* (101) NdSb2 surface (space group #64): r2SCAN+rVV10 E_surf 0.82 J/m2
* (110) GdTaB4 surface (space group #55): r2SCAN E_surf 2.48 J/m2
* Ca2PbO4 (space group Pbam), (111) surface: r2SCAN+rVV10 E_surf 1.18 J/m2
* La2CdO4 (space group Fd-3m), (310) surface: r2SCAN E_surf 0.64 J/m2
* (101) Sc2SnSb surface (space group #63): r2SCAN E_surf 0.71 J/m2
* AgMg2InSe4 (space group Cm), (111) surface: r2SCAN+rVV10 E_surf 0.56 J/m2
* (110) CeTeO5 surface (space group #15): r2SCAN E_surf 0.98 J/m2
* (001) BiIn2S4 surface (space group #74): r2SCAN+rVV10 E_surf 0.28 J/m2